Computed values

Compound  Space group  System  Functional  Calculated band gap [eV]
Ti₃ZnAlIn  I4/mmm, tetragonal  -  HSE12s  0.0
Cs₂RbBi₃Te₂SSe₃  P1, triclinic  -  hybrid DFT (HSE06)  1.6
ScAlN₂  P3m1, trigonal  -2.25% [112̄0] uniaxial strain  hybrid DFT (HSE06)  4.3
CdI2-type silicon(IV) sulfide  -  P = 3 GPa  HSE06+D3(BJ)  2.1